DFT results

mBEEF predicts that Y3MoO6 [R-3] has a computed VBM–CBM gap of 1.96 eV.
HSE06 hybrid DFT predicts that monoclinic AlB5P5As [Pm, No. 6] (uniaxial strain ∥ [010]: -1%) (remark: doubtful) has a computed VBM–CBM gap of 0.37 eV.
LC-ωPBE+SOC gives In2Al5Sb4As3 [R3m] (at 3 GPa) a computed VBM–CBM gap of 5.36 eV.
HSE12 gives Na2YBiO4 [P2/m] (at 7.5 GPa) a computed VBM–CBM gap of 3.55 eV.
r2SCAN meta-GGA gives trigonal Zn2MnI6 [P-31m, No. 162] a computed VBM–CBM gap of 1.88 eV.
DD-r2SCANH+SOC gives orthorhombic BaYCuSe3 [Cmcm, No. 63] ((001) plane strained biaxially by -1%) a computed VBM–CBM gap of 1.99 eV.
r2SCAN0 predicts that monoclinic Au2Ga2Se3Te [C2, No. 5] has a computed VBM–CBM gap of 1.78 eV.
GW (G0W0 from HSE06) predicts that monoclinic Ge2BiSbSe5 [Cm, No. 8] (uniaxial strain ∥ [100]: -1%) has a computed VBM–CBM gap of 0.30 eV.
TM gives monoclinic Li2PbBr4 [C2/m, No. 12] (remark: doubtful: it relaxed to a cell whose proportions differ from the given one's by over 8%) a computed VBM–CBM gap of 2.94 eV.
r2SCAN meta-GGA gives tetragonal TaNb3 [P4/nmm, No. 129] a computed VBM–CBM gap of 0.00 eV.
HSE06 hybrid DFT gives monoclinic MgHfSiO5 [Cc, No. 9] (under 12 GPa) a computed VBM–CBM gap of 6.31 eV.
DD-r2SCANH predicts that Sr2TiSnO6 [C2/m] has a computed VBM–CBM gap of 5.65 eV.
DFT-LDA predicts that trigonal MgZn3Se4 [P3m1, No. 156] has a computed VBM–CBM gap of 1.34 eV.
DFT-LDA predicts that tetragonal Cu2ZnBr4 [P-42m, No. 111] has a computed VBM–CBM gap of 0.93 eV.
MS0 gives rhombohedral SnGeSSe [R3m, No. 160] ((0001) plane strained biaxially by +3%) a computed VBM–CBM gap of 0.30 eV.
HSE06 hybrid DFT predicts that trigonal Ba3O2S [P-3m1, No. 164] has a computed VBM–CBM gap of 3.00 eV.
DFT (PBEsol) gives K2ZnO2 [I4/mmm] a computed VBM–CBM gap of 2.07 eV.
HSE06 hybrid DFT predicts that SrCaRu2P2 [Imma] has a computed VBM–CBM gap of 0.00 eV.
DD-r2SCANH predicts that tetragonal RbNbO3 [P4mm, No. 99] has a computed VBM–CBM gap of 4.22 eV.
HISS predicts that tetragonal CaScTaPt2 [I-4m2, No. 119] has a computed VBM–CBM gap of 0.00 eV.
WC gives zincblende GaN [F-43m, No. 216] ((001) plane strained biaxially by -2.4%) a computed VBM–CBM gap of 1.60 eV. As measured, unstrained GaN (zincblende, F-43m) has a band gap of 3.28 eV.
DFT (PBEsol) predicts that monoclinic Li2BaCaSbAs [C2/m, No. 12] (remark: doubtful: it relaxed to a cell whose proportions differ from the given one's by over 8%) has a computed VBM–CBM gap of 0.35 eV.
B1WC predicts that orthorhombic Cd2HgS2Te [Imm2, No. 44] ((010) plane strained biaxially by +3%) has a computed VBM–CBM gap of 0.88 eV.
vdW-DF-cx predicts that Cd8S3Se5 [R3m] has a computed VBM–CBM gap of 0.51 eV.